Calculated properties

| formula | space group | theory | remark | ΔE_f [eV per atom] |
|---|---|---|---|---|
| Pt2Rh3Fe2 | C2/m | HSE | not the ground state | -0.4 |